Calculated properties

Formula & Symmetry & Theory & Energy of formation [eV/atom] \\
\hline
tetragonal LaIrZnGe$_2$ & I-4m2 & r2SCAN & -0.65 \\
orthorhombic magnesium zirconate & Pnma & r2SCAN & -3.30 \\
tetragonal Mg$_5$Zn$_2$Sn & I4/mcm & r2SCAN & -0.09 \\
triclinic C$_{16}$H$_{13}$NO$_3$S & P-1 & r2SCAN+rVV10 & -0.14 \\
monoclinic Ba$_6$BiSe$_2$Br$_3$ & C2/m & r2SCAN+rVV10 & -2.01 \\
tetragonal CaPtZnGe$_2$ & I-4m2 & r2SCAN & -0.61 \\
orthorhombic Pd$_2$Cu$_3$Zn$_3$ & Pmmm & r2SCAN & -0.30 \\
NiO2 & R-3m & r2SCAN+U+rVV10 & -0.65 \\